DFT results

Calculations on the first saddle point for HF2⁻-driven Si-N bond cleavage in Si(CH2SiH3)(OH)2-NHSiH3, a cluster model for SiCN, with the NH4⁺ cation, in aqueous solution (3 further explicit waters, etchant at 1 mol/L, its parts already together, associative path; at this point: Si-F forms) with B3LYP-D4/C-PCM yield a Si–N distance to the leaving group of 1.888 angstrom, a magnitude of the unstable-mode frequency of 143 cm-1, a length of the forming Si–F bond of 2.444 angstrom and a ∠(incoming group···central atom–leaving group) of 166 deg.

Calculations on the 13 non-hydroxyl O atoms (those within 4 Å of the defect) at interstitial H (charge +1; as a hydroxyl; nearest metals Ga at 2.4 Å, Zn at 2.4 Å, Ga at 2.7 Å, Ga at 2.7 Å and Zn at 2.9 Å) in amorphous ternary oxide containing gallium and zinc in a mole ratio of 1 to 1 with DFT (r2SCAN) (remark: not checked against measurements; a learned potential made the glass; includes a lasting rearrangement of the glass; without the cell's charged background, about 0.2 eV higher per unit of positive charge) yield an average defect-induced change in the initial-state O 1s binding energy of the same atoms of 0.14 eV.

Calculations on the reaction Si-H* + InCp → Si-In* + CpH (ligand exchange on a hydrogen-ended surface) on dimerized silicon (100)-(2×1) with one Si–H bond per dimer atom (1.18 nm² cell) with rev-vdW-DF2//r2SCAN+rVV10 (remark: not checked against measurements) yield a transition-state energy above the adsorbed reactants of 1.08 eV, an energy of the activated complex with the isolated reactants taken as zero of 0.75 eV, a reverse barrier height measured from the adsorbed product state of 0.55 eV and an effective activation barrier E_eff (maximum height of any state above any preceding state, desorption included) of 1.08 eV.

Calculations on InMe3 adsorbed on Ge(111), with one Cl on each top Ge atom (coverage 0.80 per nm², intact) with rev-vdW-DF2//r2SCAN+rVV10 (remark: not checked against measurements) yield an adsorption energy E_ads (negative = exothermic) of -0.38 eV.

With transition-state theory on r2SCAN+rVV10, we obtain for the reaction H* + H* → H2(g) (recombinative desorption) at two bonded surface atoms (Ga-H and As-H) on otherwise unpassivated In0.5Ga0.5As(110) surface (1.46 nm² cell) (remark: this method missed its lab check on barriers; a higher saddle may lie on the way; one random arrangement of the alloy) a log10(k/s⁻¹) at 400 °C of 3.8, a log10(k/s⁻¹) at 550 °C of 5.5 and a log10(k/s⁻¹) at 700 °C of 6.7.

Calculations on C on Si's site next to N on O's site in alpha-quartz SiO2 (space group P3221) (in its lowest form at each charge) with DFT (r2SCAN) (remark: the supercell may bias an open shell's anisotropy; not checked against measurements) yield a minimum principal component of the elastic dipole tensor for q = 0 (positive = expansive) of -8.2 eV, an intermediate eigenvalue of the elastic dipole tensor in charge state 0 (positive for lattice expansion) of -7.0 eV and a largest principal value of the elastic dipole tensor in charge state 0 (positive for lattice expansion) of -2.4 eV.

Calculations on W(CO)6 on unpassivated AlN(10-10) (coverage 1.08 per nm², intact) with r2SCAN+rVV10 (remark: at best metastable, as a reacted form is lower in r2SCAN+rVV10; a bond of the surface opens) yield a deformation energy of the surface of 4.46 eV, an adsorbate deformation energy of 6.36 eV, an adsorbate-slab interaction energy, excluding deformation energies of -14.83 eV and a nonlocal dispersion contribution to the adsorption energy of -0.71 eV.

With hybrid DFT (HSE06), we obtain for Sc on Zn's site in Zn4SeS3 (space group P-43m) (an ordered alloy, with the pure elements as reservoirs) (remark: a lower state may be missing; a hybrid suits this metal reservoir poorly; not checked against measurements) a formation energy ΔEf with the Fermi level at the center of the bandgap of -1.79 eV, a most stable charge state with the Fermi level at midgap of 1 e and a formation energy (charge +1, Fermi level at VBM) of -3.30 eV.

Calculations on Zr incorporated on the Zn sublattice in MgZnSe2 (space group P-4m2) (an ordered alloy) with hybrid DFT (HSE06) yield a nearest-neighbour Zr–Se distance, charge state +2 of 2.54 angstrom, a distance of the Zr atom from the lattice site, charge +2 of 0.01 angstrom, a nearest-neighbour Zr–Se distance, charge state +1 of 2.60 angstrom, a distance of the Zr atom from the lattice site, charge +1 of 0.01 angstrom, a nearest-neighbour Zr–Se distance, charge state 0 of 2.66 angstrom and a distance of the Zr atom from the lattice site, charge 0 of 0.01 angstrom.

Calculations on an unsupported 6-cation-layer ZrO2 (001) slab cleaved from the monoclinic P21/c phase (2×1 cell, bare, doped with 2 La for Zr and 1 O vacancy per 54 Å² cell, dopants in the second cation layer) with PBEsol on r2SCAN+rVV10 geometries (remark: not checked against measurements; includes a lasting rearrangement of the host) yield a La doping energy ΔE with uptake of La2O3 (hexagonal) and release of ZrO2 (monoclinic) of -0.262 eV per La and a doping-induced change in the vacuum level difference (dopant-side surface minus opposite surface) of -0.46 eV.

Calculations on one Cl atom replacing one O atom in amorphous In-Ga-Zn oxide (In:Ga:Zn atomic ratio 1:3:2) (at an O site originally bonded to Ga at 1.85 Å, In at 2.06 Å, In at 2.12 Å, Zn at 2.47 Å) with HSE06 (relaxed in HSE06) (remark: a learned potential made the glass; not checked against measurements; one site in one model) yield a Fermi level, counted upwards from the conduction band minimum, at which the ion takes two electrons and parts into a neutral O vacancy and a distant ion (charge +1) of -0.36 eV.

Calculations on an O atom (bonded to 2 In and 2 Zn at 1.93 to 2.35 Å) in amorphous ternary oxide containing indium and zinc in a mole ratio of 1 to 2 (defect-free, quenched sample 4) with DFT (r2SCAN) (remark: such values missed their lab check; a learned potential made the glass) yield a NQCC C_Q for ¹⁷O of 1.94 MHz and a quadrupole asymmetry parameter η of 0.49.

Calculations on an O atom (bonded to 3 Ga at 1.85 to 1.99 Å) in amorphous ternary oxide containing gallium and zinc in a mole ratio of 5 to 1 (defect-free, quenched sample 5) with HSE06 on r2SCAN geometries (remark: such values missed their lab check; a learned potential made the glass) yield a NQCC C_Q for ¹⁷O of 6.48 MHz.

Calculations on the decomposition of adsorbed Al(N(CH3)2)F to surface-bound Al(N(CH3)2) and an adsorbed fluorine atom on the Al/Ru-terminated (110) surface of RuAl with harmonic transition-state theory on optB88-vdW//rev-vdW-DF2 (remark: the same calculation in rev-vdW-DF2 missed its lab check on barriers) yield a log10(k1/s⁻¹), forward step, T = 200 °C of 4.3, a log10(k1/s⁻¹), forward step, T = 300 °C of 5.9, a log10(k1/s⁻¹), forward step, T = 400 °C of 7.1 and a log10 kb (s⁻¹ per site, unit coverages) at 300 °C of 12.7.

With r2SCAN ΔSCF, we obtain for an In atom (neighbours O at 2.13, 2.14, 2.18, 2.23 and 2.24 Å; H at 1.95 Å; nearest metal Zn at 3.29 Å; 1.95 Å from the defect) at an O vacancy holding one H (charge -1; as H on metal; the missing O was bonded to 4 In; nearest metals In at 2.0 Å, In at 2.2 Å, In at 2.3 Å, In at 2.6 Å and Zn at 3.5 Å) in amorphous ternary oxide containing indium and zinc in a mole ratio of 2 to 1 (remark: not checked against measurements; a learned potential made the glass; it may ionize in a larger cell; metals trap two of the electrons, and in HSE06 such forms are almost never as stable as charge +1; without the cell's charged background, about 0.2 eV higher per unit of positive charge) an In 3d binding energy relative to the average for indium in the defect-free film of -0.20 eV.

Calculations on interstitial Ti in amorphous Al3O3N (charge 0, mean over cells' lowest sites) with DFT (r2SCAN) (remark: this method missed its lab check; a learned potential made the glass) yield a d_min(Ti–X), X = any neighbouring atom of 2.05 angstrom.

Calculations on Sn migration by the vacancy mechanism in RhSi (space group Pnma) (on Si's site, paired with a vacancy of Si, axes b < a < c, rich limits set by the pure elements or spontaneous vacancies, ignoring other compounds) with DFT (r2SCAN) (remark: this method missed its lab check; diffusion in real samples may be far faster) yield a Rh-rich activation energy for diffusion via equilibrium vacancies of 2.46 eV and a Si-rich activation energy for diffusion via equilibrium vacancies of 4.15 eV.

With hybrid DFT (HSE06), we obtain for the V_Ga(H)_2 defect near the interface of an Al2SiO5 overlayer on GaN(0001) (3.5 Å into the GaN from interface 1, the Ga face, (0001), of GaN against Al2SiO5) (remark: one site in one model; includes a wider rearrangement of the stack; an unsure charge correction; this method missed its lab check) an Et − Ev (+5/+4), GaN of 0.18 eV, an Et − Ev (+4/+3), GaN of 0.77 eV, an Et − Ev (+3/0), GaN of 1.31 eV and an Et − Ev (+3/-1), GaN of 1.31 eV.

With PBEsol on rescaled r2SCAN geometries, we obtain for a free-standing 3.9 nm thick (100) film of PtAl (space group P213) (32 atomic layers, both faces Al/Pt-terminated and cut 0.92 Å above the next Al/Pt layer) (remark: this method missed its lab check on elements' work functions) a workfunction ϕ of 4.57 eV.

Calculations on an O atom (bonded to 3 In and 1 Ga; 3.79 Å from the defect) at two interstitial H from a split H2 (charge 0; as one H on metal and a hydroxyl; the metals nearest to either H are In at 1.9 Å, In at 2.0 Å, In at 2.5 Å, In at 2.6 Å and In at 2.7 Å) in non-crystalline In–Ga–Zn oxide with [In]:[Ga]:[Zn] = 10:1:1 with DFT (r2SCAN) (remark: not checked against measurements; a learned potential made the glass; with the core hole its sign may differ) yield an initial-state ΔBE(O 1s) vs. the O mean in the defect-free film of 0.29 eV and a change in the atom's initial-state O 1s binding energy on introducing the defect of -0.01 eV.

With PBEsol on HSE06 geometries, we obtain for Pb incorporated on the Si sublattice in beta-Si3N4 (charge -1, spin 1/2, about Cs symmetry, nucleus: Si with 4 N at 1.66 to 1.76 Å, 3.22 Å from the atom with the most spin, mean of 2 alike) (remark: this charge is never the stable one; the isotropic part lacks core polarization) a ²⁹Si isotropic hyperfine coupling constant of 3.19 MHz and a ²⁹Si anisotropic HFCC A_aniso (A∥ = A_iso + 2A_aniso) of -1.26 MHz.

With DFT (r2SCAN), we obtain for an O atom (bonded to 1 Ga and 3 Zn; 3.48 Å from the defect) at an O vacancy (charge 0; the missing O was bonded to 2 In and 1 Zn; nearest metals Zn at 1.3 Å, In at 2.1 Å, In at 2.2 Å, Ga at 2.9 Å and Ga at 3.0 Å) in non-crystalline In–Ga–Zn oxide with [In]:[Ga]:[Zn] = 2:1:3 (remark: such values missed their lab check; a learned potential made the glass) a NQCC C_Q for ¹⁷O of -2.82 MHz and a quadrupole asymmetry parameter η of 0.74.

With PBEsol ΔSCF on r2SCAN+rVV10 geometries, we obtain for a C atom (bonded to 3 H and C) of intact adsorbed EtOH on adsorbate-free Ta (110) facet (coverage 0.81 per nm²) (remark: at best metastable, as a reacted form is lower) a binding energy of the C 1s photoemission line (zero at the Fermi level, calibrated using one measured line) of 285.47 eV.

With r2SCAN+rVV10, we obtain for a C atom (bonded to 3 H and Si; one of 2 alike) of intact adsorbed SiMe2(NMe2)2 on bare hexagonal La2O3(0001) (coverage 0.83 per nm²) a C–H bond length of 1.09 angstrom, a C–Si bond length of 1.90 angstrom and a height relative to the topmost heavy atom of the surface before adsorption of 3.8 angstrom.

With hybrid DFT (HSE06), we obtain for the complex formed by Na incorporated on the Ca sublattice and Na incorporated on the Ca sublattice in fluorite CaF2 (in its lowest form at each charge) (remark: the spin is unsure; the supercell may bias an open shell's anisotropy; not checked against measurements) a Fermi level above EV at which the stable charge state changes between 0 and -1, for a hydrostatic volume change of -1.5% of 1.316 eV, a Fermi level above EV at which the stable charge state changes between 0 and -1, for a hydrostatic volume change of +1.5% of 1.326 eV, an ε(0/-1) − E_VBM at -2% (001) biaxial strain, lowest-energy orientation of 1.286 eV, an ε(0/-1) − E_VBM at +2% (001) biaxial strain, lowest-energy orientation of 1.252 eV, a defect level E(0/-1) − Ev in the most stable orientation, uniaxially stressed along [110] to -1% strain of 1.316 eV and a defect level E(0/-1) − Ev in the most stable orientation, uniaxially stressed along [110] to +1% strain of 1.320 eV.

Calculations on a C atom (bonded to H and 2 C, and to Mo of the surface; C-C 1.44 to 1.45 Å, C-surface Mo 2.61 Å) of intact adsorbed NiCp2 on bare Mo(110) (coverage 0.89 per nm²) with r2SCAN ΔSCF on r2SCAN+rVV10 geometries (remark: not checked against measurements; partly dissociated, with a bond stretched by over 18%; at best metastable, as a reacted form is lower) yield a work-function-corrected C 1s binding energy shift vs. C with 4 bonded H neighbours in CH4 vapour (Φ of the adsorbate-free surface added) of -1.75 eV, an initial-state C 1s binding energy shift (vs. C bound to 4 H in gaseous CH4, work function of the adsorbate-free surface added) of 2.50 eV and a final-state (FS) term of the C 1s CLS (ref. C bound to 4 H in CH4 gas, adsorbate-free surface WF added) of -4.25 eV.

With DD-RSH-CAM, we obtain for Si incorporated on the Zn sublattice in zinc-blende ZnS (space group F-43m) (remark: a charge may not be stable) a (-1/0) CTL above the VBM of 4.06 eV and a (-1/0) CTL below the CBM of 0.04 eV.

Calculations on Au incorporated on the Ga sublattice in monoclinic Ga2O3 (on the Ga site with 6 O neighbours at a mean 2.00 Å, net spin 1 μB at charge +1 and 0 μB at charge 0) with HISS (remark: from an extrapolated curve; such barriers missed their lab check, and real ones can be far lower) yield a classical electron-capture energy barrier from the crossing of the configuration-coordinate curves, initial charge +1 of 0.47 eV.

Calculations on SiH3N(CH3)2* → SiH2N(CH3)2* + H* on Cl-precovered, Si-terminated tetragonal WSi2(112) (8.0 Cl/nm²) (1.24 nm² cell) with optB88-vdW//rev-vdW-DF2 (remark: the same calculation in rev-vdW-DF2 missed its lab check on clean surfaces' barriers; the layer has a lower arrangement that the search missed; the surface itself rearranges; may include a further rebuilding of the surface) yield an apparent activation energy relative to the gas-phase reactant of 1.08 eV.

With HSE06 on r2SCAN geometries, we obtain for an O atom (bonded to 1 Ga and 3 Zn; 3.76 Å from the defect) at an O vacancy (charge +2; the missing O was bonded to 4 Zn; nearest metals Zn at 2.1 Å, Zn at 2.4 Å, Zn at 2.5 Å, Zn at 2.5 Å and Zn at 3.0 Å) in amorphous ternary oxide containing gallium and zinc in a mole ratio of 1 to 5 (remark: such values missed their lab check; a learned potential made the glass) a NQCC C_Q for ¹⁷O of -2.07 MHz.

With LAK on r2SCAN geometries, we obtain for an O atom (bonded to 3 Ga; 3.72 Å from the defect) at interstitial H (charge -1; as a hydroxyl; nearest metals Ga at 2.5 Å, Zn at 2.5 Å, Ga at 2.5 Å, Ga at 2.7 Å and Ga at 2.8 Å) in amorphous ternary oxide containing gallium and zinc in a mole ratio of 2 to 1 (remark: such values missed their lab check; a learned potential made the glass; metals trap two of the electrons) a NQCC C_Q for ¹⁷O of 5.73 MHz.

With r2SCAN on HSE06 geometries, we obtain for the complex formed by N incorporated on the O sublattice and Zn incorporated on the In sublattice in cubic In2O3 (charge +2, spin 1, on the In site with 6 O at a mean 2.19 Å, about C1 symmetry, nucleus: O with 1 N at 1.26 Å, 1.26 Å from the atom with the most spin) (remark: in a test radical the isotropic part was over 25% off the all-electron value) an isotropic ¹⁷O HFCC of -40.1 MHz and an anisotropic ¹⁷O hyperfine coupling constant b (A∥ = a + 2b) of 25.8 MHz.